formula, case, method, residual Hf vacancy count, residual O vacancy count, "residual misplaced atom count (interstitial, shifted or anti-site)", number of replacement atoms (excluding antisites), final distance of the primary recoil atom from its original lattice site [angstrom]
HfO2, "recoiling O atom, monoclinic baddeleyite structure, axes a < b < c, β = 99°, bonded to 4 Hf, 192-atom cell at 0 K, kicked about 3° off [100], 61° from pointing at a bonded neighbour, on a line that passes 1.1 Å from the O atom 2.8 Å ahead, one trajectory after a recoil of 42.8 eV", r²SCAN molecular dynamics, 0.00, 1, 2, 0.00, 7.1